DFT results

Task: estimate the Boltzmann equation in PET-MAD, on a structure that the potential relaxed and DFT didn't result for monoclinic Al2Ge3O9 (P2/m, monoclinic) (temperature: 300).
Answer: fractional contribution of the wave-like channel to κph at room temperature from the BTE using a machine-learning potential (MLP) 2.68 %, fractional four-phonon scattering rate Γ4/Γ_tot of heat-carrying phonons at room temperature from the Boltzmann transport equation (BTE) using an ML interatomic potential 6.7 %, phonon mean free path at which the normalized cumulative κL reaches 0.5 (BTE with an MLFF, T = 300 K) 20.6 nm, lattice thermal conductivity along the a axis at room temperature from the Boltzmann transport equation with a machine learning interatomic potential 7.47 W/(m·K), lattice thermal conductivity κb at room temperature from BTE calculations with an ML potential 29.43 W/(m·K) and lattice thermal conductivity along the c axis at room temperature (BTE, MLIP) 11.63 W/(m·K)